Computed values

Ta2Si (I4/mcm), +3% biaxial strain in the (001) plane, other dimensions held by GGA-PBEsol → softest optical mode frequency at q = 0 (negative if unstable) 101.3 cm^-1
B3Al4P3As4 (#160) by GGA-PBEsol → softest optical mode frequency at q = 0 (negative if unstable) 45.26 cm^-1
MgCaGe (#216) by GGA-PBEsol → softest optical mode frequency at q = 0 (negative if unstable) 207.0 cm^-1, refractive index difference n_e − n_o 0.000
PbAl2BaO6 (#148) by HSE → softest optical mode frequency at q = 0 (negative if unstable) 69.68 cm^-1
IrCuK2H6 (#164), under biaxial strain of +1% in the (0001) plane, other dimensions fixed by PBEsol+SOC → softest optical mode frequency at q = 0 (negative if unstable) -44.45 cm^-1
Zn3BeTe4 (#215), (111) biaxial strain, ε = +1.5% by GGA-PBEsol → softest optical mode frequency at q = 0 (negative if unstable) 60.65 cm^-1, average high-frequency dielectric constant 8.651, isotropically averaged refractive index n(λ → ∞) 2.941, refractive index difference n_e − n_o -0.029
Cd4SSeTe2 (#160), under biaxial strain of +1% in the (0001) plane, other dimensions fixed by PET-MAD-S 1.6 (machine-learned potential) → softest optical mode frequency at q = 0 (negative if unstable) 22.13 cm^-1
In4P2AsSb (#156) by r²SCAN → softest optical mode frequency at q = 0 (negative if unstable) 32.08 cm^-1
Sc3Se2S2 (C2/m), +3% biaxial strain in the (001) plane by GGA-PBEsol → softest optical mode frequency at q = 0 (negative if unstable) 99.86 cm^-1
PbSnGe4S2Te4 (#8), (001) biaxial strain, ε = +3% by r²SCAN → softest optical mode frequency at q = 0 (negative if unstable) 34.77 cm^-1
CrZnF6 (#148) by LDA+U (remark: doubtful: it relaxed to a cell whose proportions differ from the given one's by over 8%) → softest optical mode frequency at q = 0 (negative if unstable) 150.2 cm^-1
In3GaS4 (R3m), on the lattice of In3GaSe4 by r²SCAN+D3(BJ) → softest optical mode frequency at q = 0 (negative if unstable) 12.64 cm^-1
RuSc2P (#38) by PET-OMAD-S (machine-learned potential) (remark: doubtful: it relaxed to a cell whose proportions differ from the given one's by over 8%) → softest optical mode frequency at q = 0 (negative if unstable) 134.4 cm^-1
LiGaS2 (lithium gallium disulfide) (#122), using the LiAlS2 cell parameters by r²SCAN → softest optical mode frequency at q = 0 (negative if unstable) 122.0 cm^-1, average high-frequency dielectric constant 4.579, isotropically averaged refractive index n(λ → ∞) 2.140, refractive index difference n_e − n_o 0.058
CuIr2W (#139) by r²SCAN → softest optical mode frequency at q = 0 (negative if unstable) 129.1 cm^-1
AlNb2 (#139) by GGA-PBEsol → softest optical mode frequency at q = 0 (negative if unstable) 179.9 cm^-1